First-principles data

CoSb2O4 (space group P42/mbc) was studied in PET-OMat-S (machine-learned potential), where its lowest optical phonon at the zone centre (negative if imaginary) equals 50.04 cm⁻¹. Ti2Ga (space group P63/mmc) (at 2.5 GPa) was studied in DFT-LDA, where its lowest optical phonon at the zone centre (negative if imaginary) equals 109.8 cm⁻¹. Cd3In (space group Pm-3m) was studied in r²SCAN, where its lowest optical phonon at the zone centre (negative if imaginary) equals 56.73 cm⁻¹. ordered Al0.5In0.5N (space group R-3m) was studied in GGA-PBEsol, where its lowest optical phonon at the zone centre (negative if imaginary) equals 184.3 cm⁻¹, its mean electronic relative permittivity equals 7.349, its long-wavelength refractive index (mean over directions) equals 2.711 and its birefringence (extraordinary less ordinary index) equals 0.128. ordered Ge0.375Si0.625 (space group Pmm2) (+4.5% isotropic strain within the (001) plane) was studied in GGA-PBEsol, where its lowest optical phonon at the zone centre (negative if imaginary) equals 96.98 cm⁻¹. Within GGA-PBE, Co2PBr (space group P-6m2) (-1.5% biaxial strain in the (0001) plane, other dimensions held) is found to have a lowest optical phonon at the zone centre (negative if imaginary) of 41.66 cm⁻¹. When MgS (B1, Fm-3m) is measured, the refractive index is 2.271 (at 589 nm). When MgS (rock-salt, Fm-3m) is measured, the electronic permittivity is 5.11. Within GGA-PBE, MgS (space group P63mc) is found to have a lowest optical phonon at the zone centre (negative if imaginary) of 45.97 cm⁻¹, a mean electronic relative permittivity of 4.039, a long-wavelength refractive index (mean over directions) of 2.010 and a birefringence (extraordinary less ordinary index) of 0.008. Al9CdMnMo (space group P-6m2) was studied in PET-OMat-S (machine-learned potential), where its lowest optical phonon at the zone centre (negative if imaginary) equals -69.34 cm⁻¹.